Co6CuTi5 [Immm, orthorhombic]
functional: vdW-DF-C09
remark: doubtful: it includes the strain energy of another functional's geometry
formation energy: -0.40 eV/atom

Pb4SSeTe2 [Pmm2, orthorhombic]
functional: GGA-PBEsol
volume: 30.2 Å³/atom

In4O12ScY3 [Pm, monoclinic]
functional: HSE
computed smallest direct gap: 4.311 eV

C6H6Cl6FeO9Ru2 [P-1, triclinic], pressurized to 1 GPa
functional: rVV10
net magnetic moment: 0.13 μB/atom

CuNbRu2 [P4/mmm, tetragonal]
functional: r²SCAN
formation energy: -0.11 eV/atom

Sn2PtS6 [P-3m1]
functional: r2SCAN+rVV10
formation energy: -0.55 eV/atom

CoNi [Pm-3m, cubic]
functional: r²SCAN
formation energy: 0.12 eV/atom

MoNTi [I4_1md, tetragonal], +1% uniaxial strain parallel to [110]
functional: r²SCAN
computed band gap: 0.00 eV

O [I4/mmm, tetragonal], relaxed at 4 GPa from an Fmmm cell
functional: r2SCAN+D3(BJ)
remark: doubtful: the cell's symmetry or starting geometry may have kept it from a lower structure
computed band gap: 0.00 eV

C6H8As2O4 [P2_1/c, monoclinic]
functional: rVV10
formation energy: -0.34 eV/atom

Se10Sn2TiZr2 [P3m1, trigonal], uniaxial ε_[1-100] = -2.4%, ε_⊥ = 0
functional: HSE06+D3
computed smallest direct gap: 0.845 eV
energy relative to the unstrained cell: 5.293 meV/atom
uniaxial stress, positive in tension: -2.995 GPa

ordered Sc2Se1.5Te1.5 [R-3m, rhombohedral]
functional: r2SCAN+rVV10
computed band gap: 0.57 eV